Calculated properties

PET-OMAD-S (machine-learned potential) predicts that tetragonal SrMg2PtGa (space group I4mm) has a formation energy from the elements of -0.55 eV/atom. DFT-r2SCAN gives tetragonal Sc4Co (space group I4/m) a formation energy from the elements of -0.10 eV/atom. DFT-HSE06 predicts that NaS2F2 (space group C2/m) has a formation energy from the elements of -1.20 eV/atom. DFT-r2SCAN predicts that NbCu2 (space group I4/mmm) has a formation energy from the elements of 0.07 eV/atom. DFT-HSE06 predicts that monoclinic PdPt3Te4 (space group C2/m) has a formation energy from the elements of -0.34 eV/atom. r²SCAN+rVV10 gives monoclinic Lu2BrClI4 (space group Pm) (remark: doubtful: it includes the strain energy of another functional's geometry) a formation energy from the elements of -1.96 eV/atom. DFT-r2SCAN gives rhombohedral Mg2GaBiO6 (space group R3) a formation energy from the elements of -2.03 eV/atom. As measured, KN3 (I4/mcm) has a formation enthalpy of -1.4 kJ/mol (298 K). MACE-MPA-0 (machine-learned potential) gives tetragonal KN3 a formation energy from the elements of -0.23 eV/atom. DFT-HSE06 predicts that tetragonal LaRh2SiAs (space group I4mm) (remark: doubtful: it includes the strain energy of another functional's geometry) has a formation energy from the elements of -1.24 eV/atom. PET-OMat-S (machine-learned potential) predicts that BaZn3Ga (space group I4mm) has a formation energy from the elements of -0.26 eV/atom. DFT-r2SCAN predicts that cubic Yb6LuScO2 (space group Fm-3m) (remark: doubtful) has a formation energy from the elements of -1.13 eV/atom. r²SCAN+D4 gives tetragonal Sr2OTe (space group P4/nmm) a formation energy from the elements of -2.53 eV/atom. GAM predicts that monoclinic Y2Se3 (space group C2/c) (remark: doubtful: it includes the strain energy of another functional's geometry) has a formation energy from the elements of -1.41 eV/atom. DFT-HSE06 gives ZrRuPdSi2 (space group I-4m2) a formation energy from the elements of -0.92 eV/atom. DFT (LDA) gives trigonal Pb2Sn4Se5Te (space group P3m1) a formation energy from the elements of -0.40 eV/atom. As measured, Ga2Se3 (phase not stated) has a formation enthalpy of -406 kJ/mol, or -0.841 eV/atom (298 K, emf cell). DFT-r2SCAN predicts that beta-Ga2Se3 (space group Cc) has a formation energy from the elements of -0.70 eV/atom.